Within r²SCAN, HfNb₂MoAs₄ [Pmm2] (remark: doubtful: the average over energy may be far from the value at the Fermi level itself, and can even change the other way) is found to have a near-Fermi-level density of states (DOS, window half-width ≈ 0.2 eV) of 0.244 states/eV per atom.
Within GGA-PBEsol, Ta₂W₃N₅ [Amm2] ((001) in-plane biaxial strain of +2%) is found to have a near-Fermi-level density of states (DOS, window half-width ≈ 0.2 eV) of 0.422 states/eV per atom, an energy difference ΔE with respect to the unstrained lattice of 19.80 meV per atom and a direction-averaged in-plane stress σip (positive for tension) of 14.85 GPa.
ordered ZnS₀.₄Se₀.₄Te₀.₂ [P1̄] was studied in r²SCAN, where its near-Fermi-level density of states (DOS, window half-width ≈ 0.2 eV) equals 0.092 states/eV per atom.
VMo8 [I4/mmm] (+2.4% biaxial strain in the (001) plane) was studied in HSE, where its near-Fermi-level density of states (DOS, window half-width ≈ 0.2 eV) equals 0.428 states/eV per atom.